RPBE run on FeCu intermetallic [#123], (110) slab, 5.2 Å thick finished: density of electronic states g(E) within roughly 0.2 eV on either side of the Fermi level = 1.007 states/eV per atom, spin polarisation of the electronic states near the Fermi level = -67.03 %, largest local magnetic moment (spin contribution) = 2.862 Bohr magnetons
DFT-PBEsol run on CoB (cobalt boride) [#62], (100) slab, 12.7 Å thick (remark: doubtful) finished: density of electronic states g(E) within roughly 0.2 eV on either side of the Fermi level = 0.494 states/eV per atom
DFT-PBEsol run on ZrMoN2 (zirconium molybdenum nitride) [#187], (11-20) slab, 7.5 Å thick finished: density of electronic states g(E) within roughly 0.2 eV on either side of the Fermi level = 0.715 states/eV per atom
DFT-PBE run on ZrTiNbN3 (zirconium titanium niobium nitride) [#44] finished: density of electronic states g(E) within roughly 0.2 eV on either side of the Fermi level = 0.397 states/eV per atom
LDA (VWN) run on L12 MnPt3 [#221], (111) slab, 4.5 Å thick (remark: doubtful) finished: density of electronic states g(E) within roughly 0.2 eV on either side of the Fermi level = 1.204 states/eV per atom
DFT-PBE run on HfNbC2, (11-20) film, about 8 Å thick ({110} on the underlying cubic axes), with Ta for the outermost Nb finished: density of electronic states g(E) within roughly 0.2 eV on either side of the Fermi level = 0.298 states/eV per atom
DFT-PBEsol run on Ti2NbN3 (titanium niobium nitride) [#139], (001) slab, 6.4 Å thick finished: density of electronic states g(E) within roughly 0.2 eV on either side of the Fermi level = 0.342 states/eV per atom
DFT-PBEsol run on rock-salt MnO [Fm-3m], (001) surface, 17.4 Å film (remark: not the ground state) finished: density of electronic states g(E) within roughly 0.2 eV on either side of the Fermi level = 0.482 states/eV per atom, spin polarisation of the electronic states near the Fermi level = 24.22 %, largest local magnetic moment (spin contribution) = 4.269 Bohr magnetons
DFT (LDA) run on Hf3ZrN4 [C2/m] finished: density of electronic states g(E) within roughly 0.2 eV on either side of the Fermi level = 0.302 states/eV per atom
DFT-r2SCAN run on LaIrSi3 [I4mm], (100) surface, 4.3 Å film finished: density of electronic states g(E) within roughly 0.2 eV on either side of the Fermi level = 0.591 states/eV per atom
revPBE run on TaTiC2 (tantalum titanium carbide) [#123], (110) slab, 6.6 Å thick finished: density of electronic states g(E) within roughly 0.2 eV on either side of the Fermi level = 0.254 states/eV per atom
DFT-PBEsol run on ThGe2 (thorium germanide) [#63], (001) slab, 4.0 Å thick (remark: doubtful) finished: density of electronic states g(E) within roughly 0.2 eV on either side of the Fermi level = 0.611 states/eV per atom
PBE+D3(BJ) run on AgInSe2 (silver indium selenide) [#129] finished: density of electronic states g(E) within roughly 0.2 eV on either side of the Fermi level = 0.286 states/eV per atom
DFT-PBEsol run on Hf3Ge2 [P4/mbm] finished: density of electronic states g(E) within roughly 0.2 eV on either side of the Fermi level = 0.706 states/eV per atom
DFT-PBE run on SrSc2HfGe2 (strontium scandium hafnium germanide) [#107], (100) slab, 8.5 Å thick finished: density of electronic states g(E) within roughly 0.2 eV on either side of the Fermi level = 1.109 states/eV per atom
DFT-r2SCAN run on TiRu2Cu intermetallic [#123], (110) slab, 8.7 Å thick finished: density of electronic states g(E) within roughly 0.2 eV on either side of the Fermi level = 1.060 states/eV per atom
DFT-PBEsol run on TiTaCN [#160], (11-20) slab, 4.6 Å thick finished: density of electronic states g(E) within roughly 0.2 eV on either side of the Fermi level = 0.470 states/eV per atom
DFT-PBE run on TiPdGe [P-62m] (remark: doubtful) finished: density of electronic states g(E) within roughly 0.2 eV on either side of the Fermi level = 0.496 states/eV per atom
DFT-PBEsol run on CoCu intermetallic [#194], (10-10) slab, 6.4 Å thick finished: density of electronic states g(E) within roughly 0.2 eV on either side of the Fermi level = 0.951 states/eV per atom, spin polarisation of the electronic states near the Fermi level = -65.24 %, largest local magnetic moment (spin contribution) = 1.725 Bohr magnetons
PBE+D3(BJ) run on In2Te3 [R-3m] finished: density of electronic states g(E) within roughly 0.2 eV on either side of the Fermi level = 0.268 states/eV per atom
PW91 run on ordered In0.5Ga0.5Te [#166], (11-20) slab, 6.3 Å thick finished: density of electronic states g(E) within roughly 0.2 eV on either side of the Fermi level = 0.284 states/eV per atom
DFT-PBE run on PdNiSi2 (palladium nickel silicide) [#26], (010) slab, 5.9 Å thick finished: density of electronic states g(E) within roughly 0.2 eV on either side of the Fermi level = 0.570 states/eV per atom
DFT-PBEsol run on CdCoTe2 (cadmium cobalt telluride) [#160], (11-20) slab, 6.4 Å thick (remark: not the ground state) finished: density of electronic states g(E) within roughly 0.2 eV on either side of the Fermi level = 1.011 states/eV per atom, largest local magnetic moment (spin contribution) = 1.970 Bohr magnetons
r²SCAN+rVV10 run on PdNiGeSi [P21] finished: density of electronic states g(E) within roughly 0.2 eV on either side of the Fermi level = 0.295 states/eV per atom
DFT-r2SCAN run on Hf2TiN3 (hafnium titanium nitride) [#12], (100) slab, 19.9 Å thick (remark: doubtful) finished: density of electronic states g(E) within roughly 0.2 eV on either side of the Fermi level = 0.340 states/eV per atom
DFT-PBEsol run on Ta2Co intermetallic [#140], (101) slab, 9.5 Å thick finished: density of electronic states g(E) within roughly 0.2 eV on either side of the Fermi level = 1.046 states/eV per atom
DFT-PBE run on SrAg2Sn2 intermetallic [#139] finished: density of electronic states g(E) within roughly 0.2 eV on either side of the Fermi level = 0.347 states/eV per atom
DFT (LDA) run on CoNi2 intermetallic, slab model of the (0001) surface, ≈12-Å-thick layer, film plane {111} in the underlying cubic frame, outermost Ni exchanged for Cu finished: density of electronic states g(E) within roughly 0.2 eV on either side of the Fermi level = 1.059 states/eV per atom, spin polarisation of the electronic states near the Fermi level = -64.14 %, largest local magnetic moment (spin contribution) = 1.542 Bohr magnetons
RPBE run on ordered Hf0.5Zr0.5Si [#11], (010) slab, 7.6 Å thick (remark: doubtful) finished: density of electronic states g(E) within roughly 0.2 eV on either side of the Fermi level = 0.438 states/eV per atom
DFT-PBEsol run on D019 Ni3Sn (remark: doubtful) finished: density of electronic states g(E) within roughly 0.2 eV on either side of the Fermi level = 0.584 states/eV per atom
PW91 run on RuIr [P-6m2] finished: density of electronic states g(E) within roughly 0.2 eV on either side of the Fermi level = 0.871 states/eV per atom, avg. Fermi velocity vF = 5.593 10⁵ m/s
DFT-PBEsol run on TiSi, (010) film, about 8 Å thick finished: density of electronic states g(E) within roughly 0.2 eV on either side of the Fermi level = 0.873 states/eV per atom